Calculated properties

PBEsol Born charges gives the cell's unreacted O-H bonds (4, held in place) around the step O-H* + SiMe2(NMe2)2 → O-SiMe2(NMe2)* + HNMe2 on α-cristobalite SiO2(101) with 4.9 single silanols per nm² (1.6 nm² cell) (remark: not checked against measurements; the product may have lower forms; rough, from few k-points) a sum of the infrared intensities of their stretching vibrations after the step, for light polarized along the surface normal of 19 km/mol.

r²SCAN on r²SCAN+rVV10 geometries predicts that the reaction Si-Si + NH3 → Si-NH2 + H-Si of one molecule with one Si-Si bond in hydrogenated amorphous silicon (a-Si:H) containing 10% hydrogen (H12Si108 supercell) (mean value for 3 representative bonds) (remark: barely checked against measurements; a learned potential made the glass; probably about 0.2 eV too low, to judge by coupled cluster on molecules; many such bonds gave no path; at some sites a higher saddle may lie on the way; at some sites it includes the molecule's move from another atom, where it may react more easily) has a barrier to reaction from the molecule's energetically most favourable state beside the bond of 2.58 eV.

RPBE on r²SCAN geometries predicts that a neutral Hf monovacancy (VHf) in HfN (hafnium nitride) (Fm-3m) (remark: not checked against measurements) has an E_f (bulk Hf reference) of 1.14 eV.

PBEsol predicts that FeAl6 intermetallic (Cmcm) (structure optimized with r2SCAN, axes chosen so that c > a > b) has a Sharvin conductance per unit area through the (111) plane of 0.355 ×10¹⁵ S/m².

r²SCAN+rVV10 gives one HF molecule in amorphous SiCN:H dielectric whose H atomic fraction is 39% (represented by Si36N22C28H54) (remark: not checked against measurements; the glass is a bond-switching model; for the intact gas, which may also react with the glass; in some cells a lower path may be missing, or the barrier is only a lower bound for its path, or the top is approximate, as no saddle converged, or what the saddle joins is unconfirmed) a median permeation barrier over 5 cells (highest point on the lowest-barrier path through the glass, relative to the free gas) of -0.19 eV, a permeation barrier including zero-point energy, from the gas phase to the top of the easiest path through the glass (median over 5 cells) of -0.16 eV, a migration barrier from the lowest-energy site to the highest saddle point on the most favorable path through the glass, median across 5 simulation cells of 0.61 eV and an activation energy for diffusion with ZPE correction (peak of the most favourable route through the glass, measured from the lowest-energy site, median across 5 cells) of 0.59 eV.

RPBE predicts that OH on the unpassivated, Ti-terminated (111) surface of TiN (adsorbed without dissociation, 1.08/nm²) (remark: the slab's magnetism is unchecked; at best metastable, as a reacted form is lower in r2SCAN+rVV10) has a shortest bond from adsorbate O to surface Ti of 2.17 Å.

LAK on r²SCAN geometries gives an In atom (neighbours O at 2.03, 2.13, 2.22, 2.23, 2.28 and 2.31 Å; nearest metal Zn at 3.14 Å; 4.95 Å from the defect) at an O vacancy holding one H (charge 0; as H on metal; the missing O was bonded to 3 In and 1 Zn; nearest metals Zn at 1.9 Å, In at 2.2 Å, In at 2.8 Å, In at 3.4 Å and Zn at 3.8 Å) in amorphous In-Ga-Zn oxide (In:Ga:Zn = 1:1:2) (remark: not checked against measurements; a learned potential made the glass; the isotropic part lacks core polarization; this form is never the stable one in HSE06) an isotropic hyperfine constant A_iso of ¹¹⁵In of 35.6 MHz, an A_min(¹¹⁵In) (hyperfine principal value of smallest magnitude) of 33.9 MHz, a ¹¹⁵In A-tensor principal value (middle by absolute value) of 34.1 MHz and a principal value of A(¹¹⁵In) with the largest magnitude of 38.8 MHz.

r²SCAN+rVV10 predicts that the etch step NF3(g) → 3 F (each on 1 Al) + N (on 1 Al and 1 N) (NF3 breaking its N-F bond) on clean AlN(10-10) (computational cell spanning 0.93 nm² in the surface plane) has a vibrational zero-point correction to ΔE_ads of the unreacted molecule of 0.04 eV and a ZPE correction to ΔE_rxn (product relative to separated reactants) of -0.02 eV.

r²SCAN with spin–orbit coupling + Boltzmann transport with a constant mean free path gives ZrTe3 (zirconium telluride) (P21/m) (structure optimized with r2SCAN, axes chosen so that c > a > b) (remark: not checked against measurements; without dispersion, so weakly bound layers or chains may lie too far apart) a three-axis-averaged transverse orbital Δρ/ρ(0) at Bℓ = 100 T nm (ℓ the mean free path) of 1.5 %, a three-axis-averaged transverse orbital Δρ/ρ(0) at Bℓ = 1000 T nm (ℓ the mean free path) of 49 %, a longitudinal orbital magnetoresistance Δρ/ρ at Bℓ = 100 T nm, averaged over three axes of 0.82 % and a longitudinal orbital magnetoresistance Δρ/ρ at Bℓ = 1000 T nm, averaged over three axes of 14 %.

r²SCAN+rVV10 + harmonic transition-state theory on rescaled r²SCAN geometries and vibrations gives F migration by the interstitial mechanism in CuAl2 (I4/mcm) (in the fastest direction, along [001], under 1 bar each of HF and H2, as if the solution stayed dilute and no compound formed) (remark: not checked against measurements) a log₁₀[Φ/(atoms m⁻¹ s⁻¹)] at 800 °C of 18.8.

dielectric-dependent range-separated hybrid r²SCAN gives mixed W/S divacancy in a suspended 2H-WS2 monolayer (remark: such values missed their lab check) a transition level ε(2−/−) measured from the VBM of 2.62 eV, a transition level ε(2−/−) measured down from the CBM of 0.31 eV and an ε(-1/-2) − E_vac of -3.81 eV.

RPBE gives the asymmetric 48.9° grain boundary (1 -4 0)/(-10 -2 7) (Σ51) in bcc Ta (remark: not checked against measurements; a lower structure may exist; may depend on the cell's size) a γGB of 1.32 J m⁻².

transition-state theory on r²SCAN+rVV10 gives the reaction TiCl4 → TiCl4* (between the inhibitors) at a full inhibitor layer of bis(dimethylamino)dimethylsilane (bound by SiMe2(NMe2)2 → SiC6H17N2* + ½ H2; 1.9 per nm²) on clean Ru(0001) surface (1.57 nm² supercell, gas pressure 10 Pa) (remark: not checked against measurements; from a constrained structure, not a true saddle; the adsorbed precursor is ionized, so this holds only at about one per cell; the inhibitors move aside, over an unknown barrier; the top may be a constrained point on the way into the layer; with estimated vibrations) an activation energy of the reaction from the adsorbed state, from the local Arrhenius slope at 250 °C of 0.07 eV, a log10 of the frequency factor for reaction of the adsorbed molecule in s⁻¹ at 250 °C of 13.0 and a log10[k(250 °C)/s⁻¹] for the adsorbed precursor state reacting of 12.4.

LAK on r²SCAN geometries gives an O atom (bonded to 3 In and 1 Zn; 3.84 Å from the defect) at interstitial H (charge -1; as H on metal; nearest metals In at 1.8 Å, In at 2.9 Å, Zn at 3.3 Å, In at 3.4 Å and Zn at 3.5 Å) in low-density amorphous structure of InGaZnO4 at 5.24 grams per cubic centimetre (remark: such values missed their lab check; a learned potential made the glass; usually not the lowest form at this charge) a ¹⁷O C_Q of -2.52 MHz.

HSE06 gives a H-for-N substitution (HN) in anosovite-type Ta3N5 (Wyckoff position 8f, coordinated by 3 Ta at 2.01 Å on average, all Δμ = 0) (remark: not checked against measurements) a ΔHf (EF = E_VBM + Eg/2) of 0.23 eV, a thermodynamically stable charge state at EF = E_VBM + Eg/2 of 2 e and a defect formation energy of the +2 charge state for EF at the valence band edge of -2.04 eV.

LAK on r²SCAN geometries gives an O atom (bonded to 1 Ga and 3 Zn; 3.05 Å from the defect) at an O vacancy holding one H (charge +1; as H on metal; the missing O was bonded to 4 Zn; nearest metals Zn at 1.9 Å, Zn at 2.1 Å, Zn at 2.4 Å, Zn at 2.8 Å and Zn at 2.9 Å) in amorphous In-Ga-Zn oxide (In:Ga:Zn = 1:1:4) (remark: such values missed their lab check; a learned potential made the glass) a ¹⁷O C_Q of 2.82 MHz.

LDA gives wurtzite GaN with Mg on 12.5% of the cation sites and Hf on 12.5% of the cation sites (stress-free, one quasi-random Ga36Mg6Hf6N48 cell, uniform polarization reversal through the layered hexagonal structure) (remark: not checked against measurements) a ferroelectric switching barrier of 266.8 meV per formula unit, an energy difference between the reversed and initial states at fixed dopant positions of -2.7 meV per formula unit and a half of the polarisation reversal 2P_s along the c-axis of 125.3 μC cm⁻².

PBEsol on r²SCAN geometries gives sulfur on the silicon sublattice at the (110) stacking fault in MoSi2 (molybdenum silicide) (I4/mmm) (rigid-body shift (1/4)[1-11]) (remark: not checked against measurements) a segregation energy at the site closest to the fault plane (negative = bound) of 0.422 eV and a segregation energy at the lowest-energy site near the fault (negative = bound) of 0.059 eV.

HSE06 on r²SCAN geometries predicts that an O atom (bonded to 1 In and 2 Ga; 2.68 Å from the defect) at interstitial H (charge -1; as a hydroxyl; nearest metals Zn at 2.3 Å, Ga at 2.3 Å, Zn at 2.6 Å, Zn at 2.7 Å and In at 2.7 Å) in amorphous 4:2:3 indium-gallium-zinc oxide (remark: such values missed their lab check; a learned potential made the glass; metals trap two of the electrons, and in HSE06 such forms are almost never as stable as charge +1) has a ¹⁷O C_Q of 5.13 MHz.

RPBE//r²SCAN+rVV10 gives the reaction 2 P (top layer) → P2(g) + a dimer vacancy (desorption of a group V dimer) at the two atoms of one dimer (bare P and bare P) on bare Si(001)-(2×1) surface, biaxial strain +3.0% (cell cross-section 2.51 nm² parallel to the surface) (remark: not checked against measurements) a ΔE_rxn (separated products) of 4.01 eV.

HSE06 predicts that oxygen vacancy in amorphous mixed In–Ga oxide, metal ratio In:Ga = 1:2 (average of 5 sites, O surrounded by 2 In + 1 Ga, Fermi level set to the CBM, referenced to ½O2) (remark: a learned potential made the glass; not checked against measurements) has an E_form, charge state +2 of 4.27 eV.

r²SCAN on HSE06 geometries predicts that the H–F complex (H(i)–F(O)) in baddeleyite-type HfO2 (charge -1, spin 1/2, on the O site with 3 Hf at a mean 2.08 Å, about C1 symmetry, nucleus: O with 3 Hf at 2.01 to 2.11 Å, 3.53 Å from the atom with the most spin) (remark: this charge is never the stable one) has an eQV_zz/h at the ¹⁷O nucleus of 0.85 MHz and a Voronoi atomic spin population ρ of 0.055 electrons.

r²SCAN gives a pair of substitutional titanium (replacing molybdenum) and interstitial nitrogen atoms in Mo (Im-3m) (supercell of 108 sites, pair distance 1.89 Å, 4 shared host neighbours, N with 5 neighbouring Mo) a d_min(N-Mo) of 1.94 Å.

r²SCAN+rVV10 gives the band of the bend of SiH bonded to three Si (2 modes per cell) at the reacting site after the step SiH2CH3* → SiH* + CH4(g) (at two bonded surface atoms (Si-SiH2CH3 and Si-H)) on Si(110) with adsorbed H covering the rest of the surface (cell covering 1.3 square nanometres) (remark: the product may have lower forms) an intensity-weighted centroid of the harmonic frequencies of 630 1/cm and a harmonic freq. (deuterated, H → D) of 469 1/cm.

r²SCAN+rVV10 on rev-vdW-DF2 geometries predicts that an ordered monolayer of the carboxylic acid C12H24O2 (R-COOH → RCOO* + H*, R = undecyl, H* on a surface anion) on α-Al2O3 (surface orientation (0001), no adsorbates) (areal density 5.11 nm⁻², 1-molecule supercell) (remark: not checked against measurements) has a ΔE_rxn per molecule (vs uncoated surface + gas, negative if favourable) of -3.12 eV.

transition-state theory on ωB97M-V//r²SCAN+rVV10 predicts that the reaction O-H* + MoOF4 → O-MoOF3* + HF on amorphous WO3 with 4.1 OH per nm² (a model of tungsten's native oxide) (1.46 nm² cell, gas at 10 Pa) (remark: r2SCAN+rVV10 missed its lab check on sticking probabilities; an unconfirmed saddle; an upper limit; one patch of a glass that a learned potential made; with estimated vibrations) has a base-10 logarithm of the per-site net rate in s⁻¹ at 150 °C, assuming no competing reactions of 4.1, a base-10 logarithm of the per-site net rate in s⁻¹ at 250 °C, assuming no competing reactions of 3.7, a base-10 logarithm of the per-site net rate in s⁻¹ at 350 °C, assuming no competing reactions of 3.3 and a base-10 logarithm of the per-site net rate in s⁻¹ at 450 °C, assuming no competing reactions of 3.0.

optB88-vdW//rev-vdW-DF2 predicts that the dissociation of adsorbed SiCl2 into adsorbed SiCl and Cl on Ni/Si-terminated NiSi(111) at a preadsorbed Si coverage of 13.0 nm⁻² (1.16 nm² of surface per periodic cell) (remark: not checked against measurements) has a reaction energy relative to isolated adsorbed species, without coadsorbate interactions of -0.20 eV.

PW6B95-D3(BJ)//ωB97X-D3(BJ) predicts that the gas-phase oxidative addition of H2 to RuH2(PF3)3 to form RuH4(PF3)3 (remark: the same calculation in ωB97M-V missed its lab check on transition metals' reaction enthalpies; a species has a lower, rearranged form) has a ΔHr(T = 298 K) of -41.5 kJ mol⁻¹.

transition-state theory on r²SCAN+rVV10 predicts that the reaction SiH3CH3(g) → SiH2CH3* + H* (dissociative adsorption) at the two atoms of one dimer (bare Ge and bare Ge) on bare Ge(001)-(2×1) surface, biaxial strain +1.5% (cell cross-section 2.64 nm² parallel to the surface) (remark: this method missed its lab check on barriers) has a log10 of the reaction rate per free site in s⁻¹ from the gas at 1 Torr and 300 °C of 1.0, a log10 of the reaction rate per free site in s⁻¹ from the gas at 1 Torr and 400 °C of 1.1, a log10 of the reaction rate per free site in s⁻¹ from the gas at 1 Torr and 500 °C of 1.3, a log10 of the surface reaction rate constant in s⁻¹, starting from the adsorbed state, at 300 °C of 7.5, a log10 of the surface reaction rate constant in s⁻¹, starting from the adsorbed state, at 400 °C of 8.2 and a log10 of the surface reaction rate constant in s⁻¹, starting from the adsorbed state, at 500 °C of 8.7.

r²SCAN-D4//ωB97X-D3(BJ) gives the gas-phase protolysis SiH3N(CH3)2 + HCl → SiH2ClN(CH3)2 + H2 (remark: the same calculation in ωB97M-V missed its lab check on activation energies) a ΔH‡(298 K) relative to separated reactants on the singlet surface of 90.2 kJ mol⁻¹.

r²SCAN-D4//PBE0-D3(BJ) gives the gas-phase reaction Zr(NCO)(NMe2)3 → Zr(NMe2)3 + NCO (remark: not checked against measurements) a BDE_298 of 512.3 kJ mol⁻¹.

HISS gives the vacancy–vacancy complex (VSi–VN) in β-Si3N4 (N site type: 3 × Si at mean 1.73 Å, spin polarization 0 μB at q = -1 and 1 μB at q = -2, metastable minimum used for q = -1) (remark: one charge is never the lowest (negative U)) a mass-weighted displacement ΔQ between charge states -1 and -2 of 1.33 amu^½ Å and a largest single-atom relaxation between charge states -1 and -2 of 0.20 Å.